Pt5S4Se5Te in P3m1, In substituting for Pt (site 3 of 5), 1 in 15
functional: r2SCAN+D3(BJ)
substitution energy: -0.01 eV